DFT results

compound & symmetry & case & method & result \\
\hline
ZnNa2SiSe3S & P1 & - & HSE06 hybrid DFT & computed least direct gap 3.51 eV \\
Nb2Hf4KN9 & P2/m & - & r2SCAN meta-GGA & computed band gap 0.50 eV \\
perovskite YTiO3 & Pnma & - & r2SCAN+U & formation energy -3.60 eV/atom \\
ZnPTeO5F & P2_1 & - & r2SCAN+D4 & volume 12.2 Å³/atom \\
Ta5N6 & P63/mcm & (0001) surface & r2SCAN meta-GGA & work function 3.80 eV \\
Ta15C16 & Im-3m & - & a learned potential, on a structure that the potential relaxed and DFT didn't & volume by a learned potential, on a structure that it relaxed and DFT didn't 11.25 Å³ per atom; formation energy by a learned potential, on a structure that it relaxed and DFT didn't -0.616 eV per atom; energy above rivals by a learned potential, on a structure that it relaxed and DFT didn't 97 meV per atom \\
Ti4CuC3 & P63/mmc & no spin & r2SCAN meta-GGA & volume 11.5 Å³/atom \\
cobalt aluminate spinel & - & - & r2SCAN+U+rVV10 & lowest optical vibration at Γ 206 cm⁻¹ \\
BeB31ON31 & R3m & - & r2SCAN meta-GGA & volume 5.9 Å³/atom \\
Ga3BN4 & Cm & - & HSE06 hybrid DFT & computed least direct gap 3.64 eV \\
Sn4Ba9O17 (110) & I-4 & same orientation, cut at a different position & r2SCAN meta-GGA & surface energy 0.82 J/m2 \\
Ga3IO8 & P-42_1m & - & r2SCAN+rVV10 & shear modulus 92 GPa; Young's modulus 240 GPa \\